DFT results

1. interstitial hydrogen close to the interface between SiO2 and GaN(1-100), 1.3 Å into the GaN from interface 2, bonded to 1 N at charge +1, bonded to 3 Ga at charge -1, Fermi level at the VBM of GaN, against H2 molecules: DFT-HSE06 (remark: one site in one model; not checked against measurements) E_form(q = +1) -1.09 eV
2. 4H-SiC(000-1):H (1 ML H on the top C layer) after substitution of 6.1 H nm⁻² by Cl, 0.98 nm² cell: rev-vdW-DF2//r²SCAN+rVV10 (remark: on the hexagonally stacked one of this polytype's two terraces; r2SCAN+rVV10 missed its lab check on level shifts) E_vac(modified) − E_vac(unmodified), each relative to the potential deep in the slab 1.84 eV
3. Al3Sc in Pm-3m, cubic, random distribution of Pd on the Al sublattice, 2.9 per 100 lattice sites, or 4% of the Al sites: DFT-PBEsol closest Pd···Pd contact 3.00 Å, d_min(Pd–Sc) 2.87 Å, d_min(Pd–Al) 2.72 Å, closest Sc···Sc contact 3.97 Å, d_min(Sc–Al) 2.80 Å, closest Al···Al contact 2.74 Å
4. W(110) + 0.5 ML O (2×1, 3-fold hollow) + 14.2 F(ads) per nm², 1.13 nm² cell: rev-vdW-DF2//r²SCAN+rVV10 (remark: a rebuilt layer, which a real surface needn't reach; r2SCAN+rVV10 missed its lab check on level shifts) work function (WF) 6.39 eV, change in surface work function compared with the surface before modification 1.13 eV
5. reaction Co(EtCp)2* → Co(cyclo[C(CHCH3)CHCHCHCH])(EtCp)* + H* on Co(0001): harmonic transition-state theory on optB88-vdW//rev-vdW-DF2 (remark: the same calculation in rev-vdW-DF2 missed its lab check on barriers; an adsorbate's ring lies on the surface, and has nearly left its metal) log10 of the reverse rate coefficient in s⁻¹ per surface site at 300 °C, for unit coverages of the reacting species -0.2
6. β-Si3N4(0001) with 6.0 OH and 6.0 NH per nm², band of the bend of NH bonded to two Si (the higher in wavenumber of 2 such; one mode per cell) at the reacting site before the step O-H* + Hf(NMe2)4 → O-Hf(NMe2)3* + HNMe2, 1.5 nm² cell: DFT-PBEsol (remark: such values missed their lab check in r2SCAN+rVV10) band position (harmonic approximation) 1165 cm-1
7. single V atom on freestanding 1H-MoTe2 monolayer with an Te divacancy formed by removing the top and bottom Te atoms of one column, at the transition state for passing through: r²SCAN+rVV10 E_def(sheet) 1.44 eV
8. GaN, Ca dopant on a Ga site next to a P dopant on a N site (Ca_Ga–P_N), net spin 1 μB at charge +2 and 0 μB at charge +1, in a metastable form at charge +1: HISS (remark: it has rearranged away from the named sites; one charge is never the lowest (negative U); from an extrapolated curve; such barriers missed their lab check, and real ones can be far lower) classical hole capture barrier at charge +1 from the configuration coordinate diagram 0.03 eV